Calculated properties

Ga on N's site in wurtzite GaN in P63mc (charge +1, spin 3/2, about C3v symmetry, nucleus: N with 4 Ga at 1.92 to 1.95 Å, 3.23 Å from the atom with the most spin, mean of 3 alike) was studied in HSE06, where its ¹⁴N HFC principal value A_ii (lowest in magnitude) equals 4.22 MHz, its intermediate-magnitude principal value of the ¹⁴N hyperfine tensor equals 4.24 MHz, its largest-magnitude principal value of the ¹⁴N hyperfine tensor equals 8.40 MHz and its core-polarization contribution to the ¹⁴N isotropic hyperfine coupling constant equals -1.26 MHz. the gas-phase dissociation Mo(NtBu)Cl2⁺ → MoCl2 + NtBu⁺ (rearranged) was studied in ωB97M-V//ωB97X-D3(BJ) (remark: not checked against measurements), where its E_diss at 0 K equals 2.81 eV. Within r²SCAN with HSE06 band edges, a magnesium-on-carbon substitution in 4H-SiC in P63mc, No. 186 (lattice site of multiplicity 2 and Wyckoff letter a, bonded to 4 Si, bond lengths averaging 1.89 Å) (remark: the host's gap may be too narrow) is found to have a trap level E_t − E_v (0/2+) of 1.93 eV and a trap depth E_c − E_t (0/2+) of 1.20 eV. Within transition-state theory on ωB97M-V//r²SCAN+rVV10 with a CCSD(T) cluster correction, the reaction Cl* + H* → HCl(g) (recombinative desorption; both atoms leave one Ge atom) with both atoms from the first of two neighbouring top atoms that aren't dimerised (GeH-Cl and GeH-H) on otherwise H-covered Si(001)-2×1 (2.36 nm² cell) (remark: r2SCAN+rVV10 missed its lab check on barriers) is found to have a log10 of the rate coefficient for crossing the barrier, in s⁻¹, at 400 °C of -1.9, a log10 of the rate coefficient for crossing the barrier, in s⁻¹, at 600 °C of 1.7, a log10 of the rate coefficient for crossing the barrier, in s⁻¹, at 800 °C of 4.0 and a log10 of the rate coefficient for crossing the barrier, in s⁻¹, at 1000 °C of 5.6. Within ωB97X-D3(BJ), gaseous LuOF⁻ (doublet, anion of: fluorooxolutetium) is found to have a Lu Hirshfeld charge of 0.18 e, an O Hirshfeld charge of -0.74 e, a F Hirshfeld charge of -0.44 e, a Hirshfeld spin population on the Lu atom of 0.98, a Hirshfeld spin population on the O atom of 0.01 and a Hirshfeld spin population on the F atom of 0.01. (Ga, F) co-substituted perovskite CaTiO3 (1 Ga on Ti sites and 1 F on O sites per 8 formula units) (zero-stress geometry in P1, lowest-energy atomic arrangement found, axes chosen so that a_pc ≤ b_pc ≤ c_pc) was studied in PBEsol on r²SCAN+rVV10 geometries (remark: this method missed its lab check), where its clamped-ion permittivity ε_∞,a equals 5.82, its high-frequency dielectric constant along b equals 5.86 and its high-frequency relative permittivity parallel to the c axis equals 5.68. The etch step HF(g) → F (on 1 In) + H (on 1 O) (HF splitting its H-F bond, starting over Zn and O) on amorphous InGaZnO4 with an OH coverage of 6.9 nm⁻² (surface unit cell of 1.16 nm²) was studied in HSE06-D3(BJ)//r²SCAN+rVV10 (remark: not checked against measurements; one patch of a glass that a learned potential made; the surface is metastable, as it has a lower form), where its adsorption energy of the unreacted molecule (negative = exothermic) equals -0.78 eV and its reaction energy with the separated reactants as the zero of energy equals -0.74 eV. the reaction 1/2 [RhCl(PF3)2]2(g) + 1/6 SiH4(g) → Rh(s) + 2 PF3(g) + 1/6 SiCl2(g) + 2/3 HCl(g) was studied in r²SCAN+rVV10//rev-vdW-DF2 (remark: this method missed its lab check, putting depositions too far uphill), where its reaction energy without zero-point or thermal corrections equals 1.64 eV, its Δ_rG at 200 °C, p_i = 1 bar for every gas equals -0.15 eV, its Δ_rG at 300 °C, p_i = 1 bar for every gas equals -0.49 eV and its Δ_rG at 400 °C, p_i = 1 bar for every gas equals -0.82 eV.